{"compound": "Mo3Zn", "space_group": "Pm-3n", "system": "H_{i}⁰ defect, Mo-rich limit, 32-atom supercell", "method": "HSE06", "remark": "doubtful: it includes the strain energy of another functional's geometry", "formation energy E_f [eV]": -0.11}
{"compound": "Rb4TlF5", "space_group": "I4", "system": "V_{F}⁰ defect (6-fold site), supercell size: 40 atoms, reference: pure elements", "method": "r2SCAN+rVV10", "formation energy E_f [eV]": 5.88}
{"compound": "ordered Ta0.5Nb0.5C", "space_group": "R3m", "system": "V_{C}⁰ defect (site 2 of 2), supercell size: 28 atoms, reference: pure elements", "method": "r2SCAN", "formation energy E_f [eV]": 2.35}
{"compound": "CdZnSSe", "space_group": "R3m", "system": "V_{Zn}⁰ defect (site 2 of 4), supercell size: 48 atoms, reference: pure elements", "method": "r2SCAN", "formation energy E_f [eV]": 4.13}
{"compound": "AgCrTiS4", "space_group": "P2/m", "system": "V_{Ti}⁰ defect, supercell size: 28 atoms, reference: pure elements", "method": "PBEsol", "formation energy E_f [eV]": 5.34}
{"compound": "MgZn2S2Se", "space_group": "Cm", "system": "V_{Zn}⁰ defect (next to 2 S and 2 Se), supercell size: 36 atoms, reference: pure elements", "method": "LDA", "remark": "doubtful: it includes the strain energy of another functional's geometry", "formation energy E_f [eV]": 4.01}
{"compound": "MgLa3In12", "space_group": "P4/mmm", "system": "V_{In}⁰ defect (site 4 of 5), supercell size: 32 atoms, reference: pure elements", "method": "HSE06", "remark": "doubtful: it includes the strain energy of another functional's geometry", "formation energy E_f [eV]": 1.45}
{"compound": "Tl3FeCl5", "space_group": "Fmmm", "system": "V_{Tl}⁰ defect (14-fold site), supercell size: 36 atoms, reference: pure elements", "method": "LDA", "remark": "doubtful: it includes the strain energy of another functional's geometry", "formation energy E_f [eV]": 0.90}
{"compound": "La4IrPdTe2", "space_group": "P2/m", "system": "Pd_{Te}⁰ defect (site 2 of 2), supercell size: 32 atoms, reference: pure elements", "method": "vdW-DF2", "remark": "doubtful: it includes the strain energy of another functional's geometry", "formation energy E_f [eV]": 1.40}
{"compound": "Na2NiSnO4", "space_group": "P2/m", "system": "Na_{Ni}⁰ defect, supercell size: 32 atoms, reference: pure elements", "method": "LDA", "remark": "doubtful: it includes the strain energy of another functional's geometry", "formation energy E_f [eV]": -2.07}
{"compound": "CoAl2", "space_group": "P4/mmm", "system": "neutral Co vacancy, 24-atom cell, Al-rich", "method": "r2SCAN", "formation energy E_f [eV]": 0.87}
{"compound": "TaNb6MoC4", "space_group": "P3m1", "system": "neutral C vacancy (site 2 of 4), 48-atom cell, from the pure elements", "method": "r2SCAN+SOC", "remark": "doubtful: it includes the strain energy of another functional's geometry", "formation energy E_f [eV]": 3.27}